monoclinic HfO₂ (P21/c) alloyed with Ba and Nb at 3.12% and 6.25% of the metal sites, respectively, stress-free, one quasi-random Hf29Nb2BaO64 cell by r2SCAN+rVV10 => average transverse effective charge Z*T of Nb 6.14 e, average transverse effective charge Z*T of Hf 5.18 e, average transverse effective charge Z*T of Ba 2.88 e, average transverse effective charge Z*T of O -2.58 e
polar orthorhombic (Pca21) Hf0.5Zr0.5O2 with Ca on 6.25% of the cation sites and Nb on 12.5% of the cation sites, stress-free, one quasi-random Hf13Zr13Nb4Ca2O64 cell by r2SCAN+rVV10 => average transverse effective charge Z*T of Nb 6.18 e, average transverse effective charge Z*T of Hf 5.30 e, average transverse effective charge Z*T of Zr 5.35 e, average transverse effective charge Z*T of Ca 2.59 e, average transverse effective charge Z*T of O -2.63 e
Hf₀.₅Zr₀.₅O₂ (polar orthorhombic, No. 29) doped with Nb on 6.25% of cation sites and N on 3.12% of anion sites, stress-free, one quasi-random Hf15Zr15Nb2O62N2 cell by r2SCAN+rVV10 => average transverse effective charge Z*T of Nb 6.05 e, average transverse effective charge Z*T of Hf 5.26 e, average transverse effective charge Z*T of Zr 5.38 e, average transverse effective charge Z*T of O -2.67 e, average transverse effective charge Z*T of N -3.23 e
ZrO₂ (polar orthorhombic, No. 29) doped with Nb on 12.5% of cation sites and N on 6.25% of anion sites, stress-free, one quasi-random Zr28Nb4O60N4 cell by r2SCAN+rVV10 => average transverse effective charge Z*T of Nb 6.13 e, average transverse effective charge Z*T of Zr 5.43 e, average transverse effective charge Z*T of O -2.73 e, average transverse effective charge Z*T of N -3.25 e
tetragonal (P42/nmc) ZrO2 with Nb on 3.12% of the cation sites and N on 1.56% of the anion sites, stress-free, one quasi-random Zr31NbO63N cell by r2SCAN+rVV10 => average transverse effective charge Z*T of Nb 5.81 e, average transverse effective charge Z*T of Zr 5.47 e, average transverse effective charge Z*T of O -2.73 e, average transverse effective charge Z*T of N -3.16 e
Ba- and Nb-codoped o-ZrO₂ (Pca2₁), Ba at 3.12% and Nb at 6.25% of the cation sublattice, stress-free, one quasi-random Zr29Nb2BaO64 cell by r2SCAN+rVV10 => average transverse effective charge Z*T of Nb 6.28 e, average transverse effective charge Z*T of Zr 5.40 e, average transverse effective charge Z*T of Ba 2.92 e, average transverse effective charge Z*T of O -2.69 e
polar orthorhombic (Pca21) HfO2 with Ca on 3.12% of the cation sites and Nb on 6.25% of the cation sites, stress-free, one quasi-random Hf29Nb2CaO64 cell by r2SCAN+rVV10 => average transverse effective charge Z*T of Nb 6.17 e, average transverse effective charge Z*T of Hf 5.23 e, average transverse effective charge Z*T of Ca 2.57 e, average transverse effective charge Z*T of O -2.60 e